Computed values

Q: What does r2SCAN meta-GGA give for the (100) surface of SrTi5O11 [P21/c]?
A: The surface formation energy is 1.02 J m⁻².

Q: What does r2SCAN+rVV10 give for the (011) surface of PtTe7Se32 [P1] (remark: perhaps lowered by a distortion)?
A: The surface formation energy is 0.24 J m⁻².

Q: What does r2SCAN+rVV10 give for the (101) facet of Sc₃InS (scandium indium sulfide) [Pnma, no. 62]?
A: The surface formation energy is 1.20 J m⁻².

Task: estimate the r2SCAN meta-GGA result for the (001) surface of CuGa3P2Se2 [P-4m2] (remark: may be polar).
Answer: surface formation energy 1.16 J m⁻²

Q: What does r2SCAN+rVV10 give for the (110) facet of CdAs₂ (cadmium arsenide) [Pna2₁, no. 33]?
A: The surface formation energy is 0.56 J m⁻².

Task: estimate the r2SCAN meta-GGA result for the (111) facet of PbMg₁₁Zn₂₄O₃₆ (lead magnesium zinc oxide) [Fmm2, no. 42] (remark: may be polar).
Answer: surface formation energy 1.54 J m⁻²

Task: estimate the r2SCAN+rVV10 result for the (001) facet of La₅RhBi₂ intermetallic [Pnma, no. 62].
Answer: surface formation energy 0.82 J m⁻²

Task: estimate the r2SCAN meta-GGA result for the (001) facet of SrNb₂O₄ (strontium niobium oxide) [Pbcm, no. 57].
Answer: surface formation energy 0.98 J m⁻²

Q: What does r2SCAN meta-GGA give for the (110) facet of Hf₂Ti₃Si₄ (hafnium titanium silicide) [P2₁/c, no. 14]?
A: The surface formation energy is 2.24 J m⁻².

Task: estimate the r2SCAN+U result for the (110) surface of Gd3CuO6 [P-1].
Answer: surface formation energy 1.08 J m⁻²

Q: What does r2SCAN meta-GGA give for the (100) facet of Gd₃InTa₁₂O₃₆ (gadolinium indium tantalum oxide) [Cm, no. 8]?
A: The surface formation energy is 1.18 J m⁻².

Task: estimate the r2SCAN meta-GGA result for ZnCd₇Hg₁₆Mg₈S₃₂(001) surface [I-42m, no. 121].
Answer: surface formation energy 0.42 J m⁻²

Task: estimate the r2SCAN meta-GGA result for Mg₇SiN₆(110) surface [Ibam, no. 72].
Answer: surface formation energy 1.60 J m⁻²

Q: What does r2SCAN+rVV10 give for the (132) facet of HgZn₂S₃ (mercury zinc sulfide) [Fdd2, no. 43]?
A: The surface formation energy is 0.57 J m⁻².

Q: What does r2SCAN meta-GGA give for ZrZn₁₂Ge₅O₂₄(10-1) surface [P1, no. 1]?
A: The surface formation energy is 1.03 J m⁻².

Q: What does r2SCAN+rVV10 give for BiAu₃N₂₀O₅₆(001) surface [P-1, no. 2]?
A: The surface formation energy is 0.23 J m⁻².

Task: estimate the r2SCAN meta-GGA result for the (001) facet of Be₂PbSnP₄ (beryllium lead tin phosphide) [I-4, no. 82] (remark: may be polar).
Answer: surface formation energy 0.99 J m⁻²

Task: estimate the r2SCAN meta-GGA result for the (041) facet of Ti₃Rh₅ intermetallic [Pbam, no. 55].
Answer: surface formation energy 2.27 J m⁻²

Q: What does r2SCAN meta-GGA give for hcp Zr(10-12) surface?
A: The surface formation energy is 1.84 J m⁻².
Experimentally, Zr (α (hcp), P63/mmc) has a mean surface energy of 1.9 J/m².

Task: estimate the r2SCAN meta-GGA result for the (101) facet of ZnIn₂SnP₄ (zinc indium tin phosphide) [I-42m, no. 121].
Answer: surface formation energy 0.84 J m⁻²

Task: estimate the r2SCAN meta-GGA result for the (20-1) facet of Li₄C₃ (lithium carbide) [C2/m, no. 12].
Answer: surface formation energy 0.72 J m⁻²

Q: What does r2SCAN meta-GGA give for MgBa₃Si₂O₈(10-10) surface [P-3, no. 147]?
A: The surface formation energy is 0.89 J m⁻².

Task: estimate the r2SCAN meta-GGA result for Cr₃CN(130) surface [Cmcm, no. 63].
Answer: surface formation energy 1.77 J m⁻²

Task: estimate the r2SCAN meta-GGA result for the (20-21) surface of Co3Ni [P63/mmc].
Answer: surface formation energy 2.57 J m⁻²